DFT results

We ran r²SCAN on PdCuZn2 [Fm-3m] and found that its volume per atom is 13 Å³/atom. When Ni2PtGe [#123] is calculated with r²SCAN, the volume per atom is 12 Å³/atom.